Computed values

DFT-PBEsol gives Pd incorporated on the Au sublattice (Pd_Au) in trigonal Ag3Au2La3 [P31m] (substituted fraction x = 1/6) an average DOS within approximately ±0.4 eV of the Fermi level of 0.729 states/eV per atom.
BLYP predicts that monoclinic MnInAl2Zn2S8 [C2/m] has an average DOS within approximately ±0.4 eV of the Fermi level of 0.178 states/eV per atom, a near-EF spin polarization of 29.16 % and a maximum local spin moment of 3.633 μ_B.
r2SCAN+SOC gives a neutral Ca vacancy (2-fold site) in Ca4Ir [Pm-3m] (40-atom cell) an average DOS within approximately ±0.4 eV of the Fermi level of 0.611 states/eV per atom.
DFT-PBEsol predicts that a neutral Co-on-V antisite in V2CoNiSi2 [P-4m2] (24-atom cell) has an average DOS within approximately ±0.4 eV of the Fermi level of 0.682 states/eV per atom and a near-EF spin polarization of -24.88 %.
TM predicts that a neutral vacant Te site (Va_Te) (site 2 of 2) in triclinic La6Ge2AsTe3 [P-1] (36-atom supercell) has an average DOS within approximately ±0.4 eV of the Fermi level of 0.392 states/eV per atom.
DFT-PBEsol predicts that tetragonal ordered InAs0.5Sb0.5 [P4/nmm] has an average DOS within approximately ±0.4 eV of the Fermi level of 0.396 states/eV per atom.
DFT-HSE06 predicts that Pb incorporated on the Sn sublattice (Pb_Sn) (3-fold site) in rhombohedral SnSTe [R3m] (substituted fraction x = 1/8) has an average DOS within approximately ±0.4 eV of the Fermi level of 0.217 states/eV per atom.
AM05 predicts that In incorporated on the Zn sublattice (In_Zn) in trigonal ZnAuLaAs2 [P3m1] (substituted fraction x = 1/9) (remark: doubtful) has an average DOS within approximately ±0.4 eV of the Fermi level of 0.219 states/eV per atom.
rev-vdW-DF2 predicts that monoclinic V3Te4Se2 [Cm] has an average DOS within approximately ±0.4 eV of the Fermi level of 0.640 states/eV per atom and an energy of mixing ΔE_mix (reference states: VTe2 and VSe2, both in space group C2/m) of 7.852 meV per atom.
DFT-PBEsol gives monoclinic AlTi8C4 [C2/m] (remark: doubtful: it relaxed to a cell whose proportions differ from the given one's by over 8%) an average DOS within approximately ±0.4 eV of the Fermi level of 0.611 states/eV per atom.
optPBE-vdW predicts that a neutral Zr interstitial in ScZr4N [P-1] (36-atom cell) has an average DOS within approximately ±0.4 eV of the Fermi level of 0.963 states/eV per atom.
rev-vdW-DF2 gives Au incorporated on the Ag sublattice (Au_Ag) in tetragonal AgY4 [I4/m] (substituted fraction x = 1/5) an average DOS within approximately ±0.4 eV of the Fermi level of 1.335 states/eV per atom.
DFT-PBEsol gives a neutral vacant Os site (Va_Os) in cubic OsV [Pm-3m] (32-atom supercell) an average DOS within approximately ±0.4 eV of the Fermi level of 1.169 states/eV per atom, a near-EF spin polarization of 3.80 %, a total spin magnetic moment of the cell of 1.731 μ_B and a maximum local spin moment of 0.176 μ_B.
DFT-PBEsol gives a neutral Sn vacancy (site 1 of 5) in Ca3LaSn12 [P4/mmm] (32-atom cell) (remark: doubtful) an average DOS within approximately ±0.4 eV of the Fermi level of 0.495 states/eV per atom.
AM05 predicts that orthorhombic ordered LaGa0.5Al2.5 [Amm2] has an average DOS within approximately ±0.4 eV of the Fermi level of 0.343 states/eV per atom.
DFT-HSE06 predicts that a neutral vacant Sn site (Va_Sn) in cubic SnNiPdZr [F-43m] (32-atom supercell) has an average DOS within approximately ±0.4 eV of the Fermi level of 0.348 states/eV per atom.